- Cl5 P1(100) slab [P4/nmm]: r2SCAN+rVV10 (remark: perhaps lowered by a distortion) surface formation energy 0.16 J/m^2
- B1 Rh1(114) slab [I41md]: r²SCAN surface formation energy 1.71 J/m^2
- Fe1 Lu2 Ni1 O6 [P21/c]: r2SCAN+U (remark: the magnetic order is undecided) maximum on-site magnetic moment 3.72 μ_B, saturation magnetization 0.66 T, absolute value of the spin polarization at EF 100 %, energetic preference for ferromagnetism over the lowest-lying alternative ordering 3.6 meV per magnetic atom
- La1 S1 Sb1(110) slab [P4/nmm]: r2SCAN+rVV10 surface formation energy 0.80 J/m^2
- Nb4 O5(201) slab [P42/nmc]: r²SCAN ionization energy 3.91 eV
- O12 W5 [P213]: HSE06 computed bandgap 1.50 eV
- Cu1 Pd4 V2 [Immm], double counting: fixed, bands: pbesol, kelvin: 600: PBEsol+DMFT at 600 K with a fixed double counting minimum of the magnetic-ion character at the VBM and at the CBM (DMFT, 0 if gapless or if the gap is set by a wide band) 0.00 %
- C1 Sc2 [P-3m1]: r²SCAN enthalpy of formation -0.55 eV per atom